{"compound": "ordered PtGa0.25Al0.75", "space_group": "R3, No. 146", "method": "DFT (r2SCAN)", "colour CIELAB (L*)": 75, "colour CIELAB (a*)": 1, "colour CIELAB (b*)": -1, "colour CIELAB (C*)": 2}
{"compound": "Zr12AgAl3", "space_group": "P4/mmm", "method": "DFT (r2SCAN)", "interband ε2 (0.5 eV)": 73, "interband ε2 (0.75 eV)": 67, "interband ε2 (1 eV)": 53, "interband ε2 (1.25 eV)": 41, "interband ε2 (1.5 eV)": 33, "interband ε2 (2 eV)": 21}
{"compound": "NaLa2CoO6", "space_group": "P21/c", "method": "r²SCAN+U", "mean Bader charge (Na) [e]": 0.86, "mean Bader charge (La) [e]": 2.17, "mean Bader charge (Co) [e]": 1.79, "mean Bader charge (O) [e]": -1.16}
{"compound": "Ba7 In4", "space_group": "P-6m2, No. 187", "method": "DFT (r2SCAN)", "states at the Fermi level per eV per atom of its element (Ba 5d)": 0.49, "states at the Fermi level per eV per atom of its element (In 5s)": 0.009, "states at the Fermi level per eV per atom of its element (In 5p)": 0.68}
{"compound": "Cs1 Na1 Se3 Ti1", "space_group": "Cmcm, No. 63", "method": "r²SCAN+rVV10", "distance to the next valence band [eV]": 0.04}
{"compound": "Cr1 F6 Mg1", "space_group": "R-3, No. 148", "method": "hybrid DFT (HSE06)", "computed band gap [eV]": 3.12}
{"compound": "Br1 Cl2 Rb1 Sn1", "space_group": "P2_1/m, No. 11", "method": "r²SCAN+rVV10", "volume [Å³ per atom]": 32.5}
{"compound": "Fe1 Ga3 Ta2", "space_group": "P6_3/mmc, No. 194", "method": "DFT (r2SCAN)", "interband ε2 (0.5 eV)": 67, "interband ε2 (0.75 eV)": 44, "interband ε2 (1 eV)": 36, "interband ε2 (1.25 eV)": 27, "interband ε2 (1.5 eV)": 29, "interband ε2 (2 eV)": 19}
{"compound": "C13H13CuN3O3", "space_group": "P2_1, No. 4", "method": "r²SCAN+rVV10 shifted to the HSE06 gap", "onset of direct absorption at 1 per μm [eV]": 3.06, "computed onset above band gap [eV]": 0.04, "onset of direct absorption at 10 per μm [eV]": 4.83, "direct absorption at 589 nm [per μm]": 0.00, "efficiency of an ideal solar cell 0.5 μm thick by direct absorption [%]": 2.7}
{"compound": "Ir2 Mg1 Y2", "space_group": "Immm, No. 71", "method": "DFT (r2SCAN)", "computed band gap [eV]": 0.00}
{"compound": "cubic Ca3PCl3", "method": "r²SCAN+rVV10", "bulk over shear modulus": 1.47, "longitudinal sound speed [km/s]": 6.06, "transverse sound speed [km/s]": 3.62, "mean sound speed [km/s]": 4.00, "Debye temperature [K]": 403, "minimum lattice thermal conductivity [W/(m K)]": 0.85}
{"compound": "F4 Fr1 Mo1", "space_group": "P4/mbm, No. 127", "method": "r²SCAN+U shifted to the HSE06 gap", "refractive index at 589 nm (across c)": 1.65, "refractive index at 589 nm (along c)": 1.66}
{"compound": "Ca1 Ge2 Sr2", "space_group": "P4/mbm, No. 127", "method": "DFT (r2SCAN)", "bulk modulus [GPa]": 38}
{"compound": "Cu2 Mg11 O13", "space_group": "C2/m, No. 12", "method": "r²SCAN shifted to the HSE06 gap", "refractive index at long wavelengths": 1.80, "electronic permittivity": 3.25, "refractive index at 589 nm": 1.85, "birefringence at long wavelengths": 0.259, "birefringence at 589 nm": 0.342, "Abbe number": 19}
{"compound": "B1 Cs1 K2 O3", "space_group": "Pmmn, No. 59", "method": "DFT (r2SCAN)", "distance to the next valence band [eV]": 0.02}
{"compound": "Ni1 O3 Pd1", "space_group": "R-3, No. 148", "method": "r²SCAN+U", "field gradient Vzz (Ni) [×10²¹ V/m²]": 0.196, "field gradient's asymmetry (Ni)": 0.00, "quadrupole coupling size (Ni) [MHz]": 0.768, "highest NQR line (Ni) [MHz]": 0.384, "field gradient Vzz (O) [×10²¹ V/m²]": -11.2, "field gradient's asymmetry (O)": 0.18}
{"compound": "Ni3Cu13", "space_group": "Amm2", "method": "DFT (r2SCAN)", "volume [Å³ per atom]": 11.2}
{"compound": "RbFeCl3·2H2O", "space_group": "Pcca, No. 54", "method": "r²SCAN+U", "magnetic moment [μB per atom]": 0.00}
{"compound": "Ag2Te3S", "space_group": "Cc", "method": "r²SCAN+rVV10 shifted to the HSE06 gap", "computed onset above band gap [eV]": 0.40, "onset of direct absorption at 10 per μm [eV]": 1.05, "direct absorption at 589 nm [per μm]": 78, "efficiency of an ideal solar cell 0.5 μm thick by direct absorption [%]": 8.1}
{"compound": "Cl10 Mg1 O6 P4", "space_group": "P-1, No. 2", "method": "r²SCAN+rVV10", "bulk modulus [GPa]": 10}
{"compound": "Cr1 O7 Rb1 V2", "space_group": "P2/c, No. 13", "method": "r²SCAN+U", "electron effective mass [electron masses]": 7.40}
{"compound": "Pr1 Rb3 Sm2 Te6", "space_group": "C2/m, No. 12", "method": "r²SCAN+rVV10", "volume [Å³ per atom]": 38.4}
{"compound": "Zn3 Zr1", "space_group": "P6_3/mmc, No. 194", "method": "DFT (r2SCAN)", "quadrupole coupling size (Zn) [MHz]": 13.2, "highest NQR line (Zn) [MHz]": 3.67}
{"compound": "FeIBr", "space_group": "P-1", "method": "r²SCAN+U+rVV10", "energy above hull [meV/atom]": 76, "density [g/cm³]": 4.38, "formation energy with spin-orbit coupling [eV/atom]": -0.549}
{"compound": "Nb1 Se5", "space_group": "Cmcm, No. 63", "method": "r²SCAN+rVV10", "mean interband ε2 from 800 to 2500 nm": 20}
{"compound": "Cs1 I6 Mg1 Y1", "space_group": "P312, No. 149", "method": "hybrid DFT (HSE06)", "computed band gap [eV]": 4.20}
{"compound": "Mg2 Pd4 Sc1 Y1", "space_group": "R-3m, No. 166", "method": "DFT (r2SCAN)", "wavelength (dip in reflectance) [nm]": 400, "reflectance (dip in reflectance) [%]": 32}
{"compound": "Na2CO3·10H2O", "space_group": "Cc, No. 9", "method": "r²SCAN+rVV10", "mean Bader charge (Na) [e]": 0.90, "mean Bader charge (H) [e]": 0.62, "mean Bader charge (C) [e]": 2.34, "mean Bader charge (O) [e]": -1.28}
{"compound": "BaPt2Se3", "space_group": "P41212", "method": "r²SCAN+rVV10", "electron mass (in the ab plane) [m_e]": 1.4, "electron mass (along c) [m_e]": 0.50}
{"compound": "Co1 Ni3", "space_group": "I4/mmm, No. 139", "method": "DFT (r2SCAN)", "log moment slope with log volume": 0.71, "hydrostatic bulk modulus [GPa]": 219}
{"compound": "CaPdZnSn2", "space_group": "I-4m2", "method": "DFT (r2SCAN)", "states at Fermi level with spin-orbit coupling [per eV per atom]": 0.36}
{"compound": "Au1 Ca1 In1 Mg1", "space_group": "Cmc2_1, No. 36", "method": "DFT (r2SCAN)", "states at Fermi level with spin-orbit coupling [per eV per atom]": 0.41}